DFT results

Within r2SCAN+rVV10, triclinic C3H6K2N10O4 in P-1 is found to have an average Bader volume of K of 19.1 Å^3, an average Bader volume of C of 6.0 Å^3, an average Bader volume of O of 17.9 Å^3, an average Bader volume of N of 13.1 Å^3 and an average Bader volume of H of 1.9 Å^3. monoclinic Fe2V4O13 in P2_1/c was studied in r2SCAN+U, where its average Bader volume of Fe equals 7.5 Å^3, its average Bader volume of V equals 7.7 Å^3 and its average Bader volume of O equals 16.5 Å^3. Sr2CaGeN in P4/mmm was studied in r2SCAN+rVV10, where its average Bader volume of Sr equals 20.2 Å^3, its average Bader volume of Ca equals 15.4 Å^3, its average Bader volume of Ge equals 50.6 Å^3 and its average Bader volume of N equals 20.0 Å^3. Within r²SCAN, monoclinic KBeH3 in P2_1/c is found to have an average Bader volume of K of 21.8 Å^3, an average Bader volume of Be of 2.2 Å^3 and an average Bader volume of H of 14.4 Å^3. Within r2SCAN+rVV10, monoclinic BaGeS2 in P2_1/c is found to have an average Bader volume of Ba of 26.5 Å^3, an average Bader volume of Ge of 21.9 Å^3 and an average Bader volume of S of 29.4 Å^3. Within r²SCAN, hexagonal Zr5Si3Sb in P6_3/mcm is found to have an average Bader volume of Zr of 15.7 Å^3, an average Bader volume of Si of 24.5 Å^3 and an average Bader volume of Sb of 23.9 Å^3. Within r²SCAN, trigonal Zr3Co8Al in P3m1 is found to have an average Bader volume of Zr of 13.5 Å^3, an average Bader volume of Co of 13.8 Å^3 and an average Bader volume of Al of 11.4 Å^3. Within r²SCAN, monoclinic Hf3Rh2Pd2 in C2/m is found to have an average Bader volume of Hf of 13.3 Å^3, an average Bader volume of Rh of 20.3 Å^3 and an average Bader volume of Pd of 19.7 Å^3. tetragonal YRu2Ga2C in P4/mmm was studied in r²SCAN, where its average Bader volume of Y equals 15.5 Å^3, its average Bader volume of Ru equals 16.5 Å^3, its average Bader volume of Ga equals 16.5 Å^3 and its average Bader volume of C equals 10.0 Å^3. Within r2SCAN+rVV10, monoclinic Ra2PaAs3 in C2/m is found to have an average Bader volume of Ra of 33.2 Å^3, an average Bader volume of Pa of 22.7 Å^3 and an average Bader volume of As of 37.5 Å^3. Within r2SCAN+rVV10, monoclinic Ca5PbCl12 in C2/m is found to have an average Bader volume of Ca of 13.3 Å^3, an average Bader volume of Pb of 23.9 Å^3 and an average Bader volume of Cl of 33.9 Å^3. Within r2SCAN+rVV10, monoclinic Y5SiSe5 in C2/m is found to have an average Bader volume of Y of 15.6 Å^3, an average Bader volume of Si of 34.1 Å^3 and an average Bader volume of Se of 34.7 Å^3.